Compound, System, Method, Remark, Thermochemical threshold energy at 0 K [eV]
gas-phase dissociative ionization e⁻ + GaMe(OMe) → Ga(OMe) + CH3⁺ + 2 e⁻, -, CCSD(T)//ωB97X-D3(BJ), not checked against measurements, 10.67
the gas-phase dissociative electron attachment e⁻ + HCOOMe → CH3OCO + H⁻, parent molecule: methyl formate, CCSD(T)//ωB97X-D3(BJ), not checked against measurements, 3.50
the gas-phase dissociative electron attachment e⁻ + RhH(PF3)4 → Rh(PF3)4⁻ + H, -, PBE0-D3(BJ)//ωB97X-D3(BJ), not checked against measurements, -0.69
the gas-phase dissociative electron attachment e⁻ + C2F3Cl → CFClCF + F⁻, parent molecule: chlorotrifluoroethylene, r²SCAN-D4//ωB97X-D3(BJ), not checked against measurements, 2.01
gas-phase dissociative ionization e⁻ + GeCl3(SMe) → GeCl2(SMe) + Cl⁺ + 2 e⁻, -, r²SCAN-D4//ωB97X-D3(BJ), not checked against measurements, 16.71
"gas-phase electron–RuI(CO)₂ collision process yielding the Ru(CO)₂⁺ fragment ion, a neutral I atom and 2 free electrons", -, r²SCAN-D4//ωB97X-D3(BJ), not checked against measurements, 10.55
the gas-phase dissociative ionization e⁻ + GaH2Br → GaH2⁺ + Br + 2 e⁻, -, CCSD(T)//ωB97X-D3(BJ), not checked against measurements, 10.96
BCl₂ + rearranged SiH₃O⁺ + 2e⁻ channel in the electron ionization of gas-phase BCl₂(OSiH₃), -, r²SCAN-D4//ωB97X-D3(BJ), not checked against measurements, 12.44